Calculated properties

Compound	System	Method	Remark	Result
amorphous Ga-Zn oxide (Ga:Zn = 2:1)	O atom (neighbours Ga at 1.89 Å (which has 5 O), Ga at 1.90 Å (4 O), Zn at 2.02 Å (4 O), Zn at 2.09 Å (4 O); 3.89 Å from the defect) at an O vacancy (charge +2; the missing O was bonded to 2 Ga and 2 Zn; nearest metals Ga at 2.1 Å, Ga at 2.3 Å, Zn at 2.4 Å, Zn at 2.7 Å and Ga at 3.6 Å)	r2SCAN	such values missed their lab check; a learned potential made the glass; the sign means little, as η is near 1	¹⁷O QCC (C_Q) 2.27 MHz; electric field gradient asymmetry parameter 0.88
gas-phase oxidative-addition pathway from Rh(CH2CHCH2)(CO)2 + CH3OH to RhH(CH2CHCH2)(CH3O)(CO)2	-	ωB97X-D3(BJ)	-	entropy of activation at 298 K and 1 bar (singlet pathway, from separated reactants) -170.9 J/(mol K); zero-point energy of the singlet transition state relative to the separated reactants -5.9 kJ mol⁻¹
amorphous HfO2 surface at a coverage of 6.7 OH per nm²	Ti atom (bonded to 4 O, and to 2 O of the surface) of intact adsorbed Ti(OMe)4, surface coverage 0.84 nm⁻²	HSE06 ΔSCF on r2SCAN+rVV10 geometries	its lab check passed, but had no case like this; one small patch, and a learned potential made the glass; its calibration, in a metal, may not carry over; a bond of the surface opens; less sure, as electrons probably drifted into a level that the hole pulls down; less sure for a transition metal in a compound	Ti 2p3/2 core-level binding energy (CLBE, from the surface's pre-adsorption vacuum level, aligned to one measured peak) 462.64 eV
gaseous SeMe(NHtBu)	name: (tert-butylamido)(methyl)selenium	G0W0@ωB97X-D3(BJ)//ωB97X-D3(BJ)	not checked against measurements	vertical ionization energy from occupied level 14 (counted from the HOMO, degenerate levels as one) 22.4 eV; vertical ionization energy from occupied level 15 (counted from the HOMO, degenerate levels as one) 23.3 eV; vertical ionization energy from occupied level 16 (counted from the HOMO, degenerate levels as one) 24.7 eV; vertical ionization energy from occupied level 17 (counted from the HOMO, degenerate levels as one) 27.8 eV
hcp-Hf symmetric tilt GB, GB plane (30-32), tilt axis [1-210]	-	r2SCAN	not checked against measurements; may depend on the cell's size	work of separation per unit area 3.37 J/m^2
glassy InGaZnO4	O atom (bonded to 1 In, 1 Ga and 1 Zn; 3.56 Å from the defect) at an O vacancy holding one H (charge -1; as H on metal; the missing O was bonded to 2 Ga and 1 Zn; nearest metals Ga at 1.4 Å, Zn at 1.9 Å, Ga at 2.3 Å, Ga at 3.0 Å and Zn at 3.4 Å)	r2SCAN	not checked against measurements; a learned potential made the glass; it may ionize in a larger cell; metals trap two of the electrons, and in HSE06 such forms are almost never as stable as charge +1; without the cell's charged background, about 0.2 eV higher per unit of positive charge; with the core hole its sign may differ	O 1s BE shift (initial state only) vs. mean O BE of the defect-free film -0.15 eV; ΔE_B(O 1s, initial state) with respect to the same site in the defect-free cell -0.14 eV
protonolysis reaction SiHI2CH3(g) + HI(g) → SiHI3(g) + CH4(g)	-	ωB97M-V//ωB97X-D3(BJ)	-	heat of reaction ΔH at 298 K -60.7 kJ mol⁻¹; Gibbs free energy of reaction at 100 °C and 1 bar -53.7 kJ mol⁻¹; Gibbs free energy of reaction at 200 °C and 1 bar -51.2 kJ mol⁻¹; Gibbs free energy of reaction at 300 °C and 1 bar -48.4 kJ mol⁻¹; Gibbs free energy of reaction at 400 °C and 1 bar -45.4 kJ mol⁻¹
amorphous indium gallium oxide with an atomic In:Ga ratio of 1:5	O atom (neighbours Ga at 1.88 Å (which has 3 O), Ga at 1.92 Å (5 O), Ga at 1.93 Å (5 O); 2.91 Å from the defect) at an O vacancy with one H 2.8 Å away (charge -1; as H on metal; the missing O was bonded to 3 Ga; the metals nearest to the vacant site are Ga at 1.5 Å, Ga at 1.7 Å, Ga at 2.2 Å, Ga at 3.2 Å and Ga at 3.3 Å)	HSE06 ΔSCF on r2SCAN geometries	not checked against measurements; a learned potential made the glass; metals trap two of the electrons, and in HSE06 such forms are almost never as stable as charge +1; without the cell's charged background, about 0.2 eV higher per unit of positive charge	ΔBE(O 1s) relative to the O mean in the defect-free film -0.68 eV
NH2/NH-terminated β-Si3N4(0001) (6.0 NH2 nm⁻², 6.0 NH nm⁻²)	band of the antisymmetric Si-N stretch of N bonded to Hf and two Si (one mode per cell) at the reacting site before the step N-H* + N-HfCl3* → (N)2HfCl2* + HCl (earlier: HfCl4 binds at N-H and loses Cl as HCl), 1.5 nm² surface cell	rev-vdW-DF2	-	d_avg of the bonds involved in the stretching mode 1.714 Å
amorphous In-Ga-Zn oxide (In:Ga:Zn = 2:3:1)	O atom (bonded to 1 In, 1 Ga and 1 Zn; to 1 In, 1 Ga and 2 Zn without the defect; 2.85 Å from the defect) at an O vacancy holding one H (charge +1; as H on metal; the missing O was bonded to 2 In and 2 Ga; nearest metals Ga at 1.9 Å, In at 2.3 Å, Ga at 2.5 Å, In at 2.8 Å and Ga at 3.6 Å)	HSE06 on r2SCAN geometries	such values missed their lab check; a learned potential made the glass	¹⁷O QCC (C_Q) 5.41 MHz
a-InGaZnO (In:Ga:Zn = 1:4:1)	O atom (bonded to 1 In and 2 Ga; 2.76 Å from the defect) at an O vacancy (charge +2; the missing O was bonded to 1 In, 1 Ga and 1 Zn; nearest metals Ga at 2.4 Å, Zn at 2.6 Å, In at 2.6 Å, Ga at 2.8 Å and Ga at 2.9 Å)	LAK on r2SCAN geometries	such values missed their lab check; a learned potential made the glass	¹⁷O QCC (C_Q) 5.37 MHz
reactant complex of the gas-phase insertion Ti(N(CH3)2)2Cl2 + SiF2 → Ti(N(CH3)2)2(SiClF2)Cl	singlet state	PBE0-D3(BJ)//ωB97X-D3(BJ)	not checked against measurements	relative enthalpy ΔH at 298 K (isolated reactants taken as zero) -34.3 kJ mol⁻¹
aqueous cleavage of the Zn-O bond of Zn(OH)(H2O)2-OSn(OH)3 (a cluster model of an oxide of In, Ga, Zn or Sn, such as IGZO or ITO) by water	hydrolytic cleavage in neat water with 3 additional explicit waters	r2SCAN-D4/SMD//B3LYP-D4	this method missed its lab check; the change with temperature is unreliable; the metal has fewer neighbors than in many solids, so may react far more easily than its film; the metal may hold too few waters; ωB97M-V's barriers on metals are below measured ones; forms with a further bridge, which can be much lower, were left out	log₁₀(k_TST/s⁻¹) per bond (pure H₂O, 80 °C) 7.9; log₁₀(k_TST/s⁻¹) per bond (pure H₂O, 160 °C) 9.0
amorphous gallium zinc oxide with an atomic Ga:Zn ratio of 5:1	O atom (bonded to 2 Ga; to 3 Ga without the defect; 2.42 Å from the defect) at an O vacancy (charge +2; the missing O was bonded to 3 Ga; nearest metals Ga at 1.9 Å, Ga at 2.8 Å, Ga at 2.9 Å, Ga at 3.1 Å and Ga at 3.6 Å)	LAK on r2SCAN geometries	such values missed their lab check; a learned potential made the glass; includes a lasting rearrangement of the glass	¹⁷O QCC (C_Q) 5.23 MHz
bilayer of MoSiGeN4 (N-Si-N-Mo-N-Ge-N from the bottom) on WSi2N4 in AbBcBbA BcCaCcB stacking	sites labeled bottom to top, uppercase for anions and lowercase for cations, strained to the same lattice parameter	r2SCAN+rVV10	not checked against measurements	E_v(Γ) vs. top-surface vacuum level -5.564 eV; VBM weight on layer 1 from the bottom 98 %; VBM weight on layer 2 from the bottom 2 %; conduction band minimum at K relative to the top vacuum level -4.267 eV; fraction of the CBM state localized on layer 1 from the bottom 0.00 %; fraction of the CBM state localized on layer 2 from the bottom 100 %
PF3 adsorbed on Al/Rh-terminated RhAl(110) precovered with 11.9 Al per nm²	1.01 nm² cell	rev-vdW-DF2	this method missed its lab check on clean surfaces	E_ad (negative = bound) -0.33 eV; ΔΔE_ads vs. clean surface (positive = weaker binding) 1.41 eV